Computed values

RhMnSe4 (No. 10) / r2SCAN+rVV10 / density of states N(E) averaged over approximately E_F ± 0.2 eV: 0.444 states/eV per atom / DOS spin polarization near E_F: 5.51 % / highest spin magnetic moment among all atomic sites: 3.344 μB
Co3Si (No. 194), Ga on the Si site (Ga_{Si}), substitution level 1/6 / r2SCAN+rVV10 (remark: doubtful: the cells may be in different spin or electronic states, so their differences needn't come from the stated change) / substitutional energy: -0.92 eV
Rb2As2SSe3 (No. 1), Ge on the As site (Ge_{As}) (site 1 of 2), substitution level 1/8 / r2SCAN+rVV10 / total spin magnetic moment of the cell: 1 μB / highest spin magnetic moment among all atomic sites: 0.181 μB
HfCoSi(100) surface (No. 129), 9.2 Å slab / DFT-PBEsol / calculated E_g: 0.00 eV
EuRh2Ge2(100) surface (No. 139), 4.1 Å slab / DFT-HSE06 / DOS spin polarization near E_F: 3.12 % / highest spin magnetic moment among all atomic sites: 6.952 μB
NiCu2Sn4(0001) surface (No. 166), 8.8 Å slab / HSE12s / work function: 4.14 eV
NbPd2, (110)-cut slab, thickness ≈ 9 Å, Ta substituted for the outermost Nb / DFT-r2SCAN / density of states N(E) averaged over approximately E_F ± 0.2 eV: 0.686 states/eV per atom
Pb2CdSn3S6 (P-1), neutral Sn vacancy (5-fold site), 36-atom cell / DFT-HSE06 / calculated largest eigenvalue gap in the neighborhood of the Fermi level: 0.208 eV / calculated HOMO-LUMO energy gap ΔE_HL: 0.151 eV
chalcopyrite CdSiP2(110) surface, 6.0 Å slab / HISS+SOC / calculated smallest valence-to-conduction band gap at the same k-point: 1.469 eV [experiment: bulk CdSiP2 (chalcopyrite, I-42d): smallest direct gap = 2.75 eV (300 K, electroreflectance)]
Ti8NiIrCo2 (I4/mmm) / DFT-r2SCAN / calculated E_g: 0.00 eV
SrS3(100) surface (No. 113), 10.0 Å slab / DFT-HSE06 / ⟨d_NN⟩: 2.298 Å / separation of the film's two opposite outermost atomic planes: 9.279 Å / shortest nearest-neighbor distance: 2.048 Å
AlN (No. 136) / PET-MAD-S 1.6 (machine-learned potential) / Hill shear modulus: 103.6 GPa / E_VRH: 261.8 GPa / elastic stiffness constant C11: 266.2 GPa / elastic stiffness constant C12: 137.7 GPa / elastic stiffness constant C13: 117.4 GPa / elastic stiffness constant C33: 400.4 GPa [experiment: AlN (P63mc): shear modulus = 131 GPa, Young's modulus = 345 GPa (298 K)]
AuSnSb2(100) surface (No. 65), 8.8 Å slab / DFT-r2SCAN / ⟨d_NN⟩: 2.802 Å / separation of the film's two opposite outermost atomic planes: 6.245 Å / shortest nearest-neighbor distance: 2.778 Å
Pt4Se3S (P-1) / DFT-HSE06 / calculated E_g: 1.05 eV
Fe4CoGa (No. 123) / PET-OMat-S (machine-learned potential) (remark: without LO-TO splitting) / highest Γ-point phonon frequency: 280 1/cm
CsHS2O7 (No. 2), N on the O site (N_{O}) (site 7 of 7), substitution level 1/28 / DFT-HSE06 / substitutional energy: 4.06 eV